First-principles data

DFT (r2SCAN) gives Ir5Au (Cmmm) (+1% biaxial strain in the (100) plane) a longest distance from Au to its first shell of neighbours of 2.830 Å and a strain normal to the (100) plane of -0.913 %.
MACE-MPA-0 (machine-learned potential) gives In2ScBaO6 (R-3, No. 148) (remark: without LO-TO splitting) a top optical phonon of 558 cm⁻¹.
DFT (r2SCAN) predicts that ZnHgMg2SeTe3 (Amm2, No. 38) has an energy of formation of -0.78 eV per atom.
DFT (r2SCAN) gives CaCsP (P4/nmm, No. 129) a volume of 35.0 Å³ per atom.
DFT (r2SCAN) gives Pd2Co (Cmcm, No. 63) (parallel spins) a volume of 13.9 Å³ per atom.
hybrid DFT (HSE06) predicts that GaCoRhTi (F-43m, No. 216) (remark: not the ground state) has a net moment of 0.25 μB per atom.
mBEEF gives K2AsGeH (P2_1/m, No. 11) (constrained to the Rb2AsGeH lattice) a calculated smallest direct gap of 0.827 eV.
DFT (r2SCAN) gives Pt4Pd (C2/m, No. 12) (at 8 GPa) a longest distance from Pd to its first shell of neighbours of 2.765 Å and a change in volume of -2.866 %.